Computed values

monoclinic TaMo$_{2}$S$_{6}$ [No. 8], nanosheet, 2 layers / r2SCAN+D3(BJ) / average DOS within approximately ±0.2 eV of the Fermi level: 0.287 states/eV per atom
Co$_{2}$NiSi$_{3}$, (11-20) thin film, about 8 Å thick ({110} on the underlying cubic axes) / HSE06 / average DOS within approximately ±0.2 eV of the Fermi level: 0.381 states/eV per atom
Y$_{2}$NiGe, (010) thin film, about 8 Å thick (on the ordered crystal's own axes), with Fe for the outermost Ni / r2SCAN / average DOS within approximately ±0.2 eV of the Fermi level: 0.540 states/eV per atom / spin polarization near the Fermi level: -68.00 % / maximum local spin moment: 2.924 Bohr magnetons
B19′ NiTi / r2SCAN+rVV10 / average DOS within approximately ±0.2 eV of the Fermi level: 0.521 states/eV per atom / average Fermi velocity: 2.642 10⁵ m/s
monoclinic Fe$_{4}$ZnGa [No. 12], (010)-oriented surface, 6.0 Å film / HSE06 / average DOS within approximately ±0.2 eV of the Fermi level: 0.344 states/eV per atom / spin polarization near the Fermi level: -12.63 % / maximum local spin moment: 3.113 Bohr magnetons
monoclinic SnAsTe$_{3}$ [No. 11] / HSE06 / average DOS within approximately ±0.2 eV of the Fermi level: 0.371 states/eV per atom
orthorhombic Au$_{3}$Cu [No. 47], (110)-oriented surface, 8.1 Å film / r2SCAN / average DOS within approximately ±0.2 eV of the Fermi level: 0.353 states/eV per atom
cubic SnCoGe [No. 216], (110)-oriented surface, 14.5 Å film / optB88-vdW (remark: doubtful: the k-mesh, or the interpolation on it, may be too coarse) / average DOS within approximately ±0.2 eV of the Fermi level: 0.638 states/eV per atom
tetragonal BaCoRhGe$_{2}$ [No. 119], (100)-oriented surface, 6.1 Å film / LDA / average DOS within approximately ±0.2 eV of the Fermi level: 0.505 states/eV per atom
monoclinic V$_{2}$IrTe$_{6}$ [No. 12], (010)-oriented surface, 4.0 Å film / PBEsol / average DOS within approximately ±0.2 eV of the Fermi level: 0.573 states/eV per atom / spin polarization near the Fermi level: 11.29 % / maximum local spin moment: 1.173 Bohr magnetons
orthorhombic Ru$_{2}$PtCuAl$_{2}$ [No. 65], (100)-oriented surface, 8.3 Å film / HSE06 / average DOS within approximately ±0.2 eV of the Fermi level: 0.594 states/eV per atom
tetragonal CrZn$_{4}$ [No. 87], (110)-oriented surface, 4.2 Å film / PBEsol / average DOS within approximately ±0.2 eV of the Fermi level: 0.403 states/eV per atom / spin polarization near the Fermi level: -8.72 % / maximum local spin moment: 2.972 Bohr magnetons
monoclinic Nb$_{5}$GaSn$_{2}$ [No. 15], (010)-oriented surface, 10.6 Å film / r2SCAN / average DOS within approximately ±0.2 eV of the Fermi level: 0.819 states/eV per atom
monoclinic Ni$_{2}$Zr$_{3}$Ge$_{4}$ [No. 12], (010)-oriented surface, 6.0 Å film / PBEsol / average DOS within approximately ±0.2 eV of the Fermi level: 0.694 states/eV per atom
Co2NiAl4 [R3m], (11-20) surface, 4.1 Å film / r2SCAN / average DOS within approximately ±0.2 eV of the Fermi level: 0.525 states/eV per atom / maximum local spin moment: 1.746 Bohr magnetons
hexagonal CrIr$_{5}$ [No. 189], (10-10)-oriented surface, 4.1 Å film / HSE06 / average DOS within approximately ±0.2 eV of the Fermi level: 0.609 states/eV per atom / spin polarization near the Fermi level: 36.82 % / maximum local spin moment: 3.205 Bohr magnetons
TaRh2, (001) film, about 12 Å thick, with Ni for the outermost Rh / HSE06 / average DOS within approximately ±0.2 eV of the Fermi level: 0.400 states/eV per atom
W3Ag [Immm], (010) surface, 4.4 Å film / r2SCAN (remark: doubtful) / average DOS within approximately ±0.2 eV of the Fermi level: 0.821 states/eV per atom
monoclinic CuIn$_{2}$Sb$_{2}$ [No. 14], (001)-oriented surface, 11.2 Å film / r2SCAN / average DOS within approximately ±0.2 eV of the Fermi level: 0.340 states/eV per atom
tetragonal Ti$_{4}$RhAg [No. 123], (110)-oriented surface, 6.4 Å film / PBEsol / average DOS within approximately ±0.2 eV of the Fermi level: 1.660 states/eV per atom
tetragonal Zr$_{3}$Te [No. 123], (110)-oriented surface, 10.5 Å film / r2SCAN+D3(BJ)-ATM / average DOS within approximately ±0.2 eV of the Fermi level: 0.994 states/eV per atom
tetragonal Ba$_{2}$Ag$_{2}$CoO$_{2}$Se$_{2}$ [No. 139], (100)-oriented surface, 6.0 Å film / r2SCAN / average DOS within approximately ±0.2 eV of the Fermi level: 0.186 states/eV per atom / spin polarization near the Fermi level: -58.28 % / maximum local spin moment: 2.536 Bohr magnetons
Ag5Cu2 [R-3m], (11-20) surface, 4.2 Å film / AM05 (remark: doubtful) / average DOS within approximately ±0.2 eV of the Fermi level: 0.257 states/eV per atom
tetragonal Ti$_{4}$FePd$_{3}$ [No. 123], (110)-oriented surface, 4.0 Å film / LDA / average DOS within approximately ±0.2 eV of the Fermi level: 1.181 states/eV per atom / spin polarization near the Fermi level: 11.96 % / maximum local spin moment: 0.814 Bohr magnetons